Simulation summary

Crystal	Space group	System	Functional	Remark	Result
Fe2ZnAl	I-4m2	-	mBEEF	-	net magnetization 1.2 μB/atom
ZrSnS3Se	C2/m	In substituting for Sn (next to 4 S and 2 Se), 1 in 4	mBEEF	doubtful: it includes the strain energy of another functional's geometry	ΔE_sub 0.5 eV
monoclinic Cu4Cd2Si2Te3Se5	Cm, monoclinic	-	PET-MAD-S 1.6 (machine-learned potential)	-	incompressibility 51 GPa
Nb2Tl5S4Cl9	Immm	Hg substituting for Tl (6-fold site), 1 in 10	DFT (LDA)	doubtful: it includes the strain energy of another functional's geometry	ΔE_sub 2.3 eV
Pd8Au3	C2/m	-	EAM (force field)	-	arithmetic mean of the Voigt and Reuss shear moduli 40.22 GPa; VRH-averaged elastic modulus E 112.3 GPa; νH 0.396; aggregate compressional wave velocity VP 4.057 km s⁻¹; speed of sound (shear waves, polycrystal) 1.682 km s⁻¹; θD from elastic constants 228.2 K
Ni5Ge2	Cccm	-	DFT (LDA)	-	density of states N(E) averaged over approximately EF ± 0.4 eV 0.704 states/eV per atom
tetragonal Ca2Ag(100) surface	I4/mmm, tetragonal	7.3 Å thick film	DFT (r2SCAN)	-	⟨dNN⟩ 3.104 Å; film thickness (nucleus to nucleus) 5.570 Å; min. internuclear distance 3.099 Å
tetragonal Sc5Pd4Al	P4/mmm, tetragonal	-	DFT (r2SCAN)	-	density of states N(E) averaged over approximately EF ± 0.2 eV 0.577 states/eV per atom
monoclinic Sc6Ge2PTe3(010) surface	C2/m, monoclinic	11.8 Å thick film	BEEF-vdW	doubtful: it includes the strain energy of another functional's geometry	specific surface energy 1.1 J/m2
cubic Rh3Ga(111) surface	Pm-3m, cubic	13.1 Å thick film	AM05	-	density of states N(E) averaged over approximately EF ± 0.2 eV 1.327 states/eV per atom
cubic NbVW2	F-43m, cubic	Fe dopant on a W site (next to 4 V and 4 W), dopant: Fe, 25%	DFT-PBEsol	-	density of states N(E) averaged over approximately EF ± 0.4 eV 0.682 states/eV per atom
Fe6Ga	R-3m	(10-11) surface, 10.2 Å film	hybrid DFT (HSE06)	-	calculated energy band gap 0.0 eV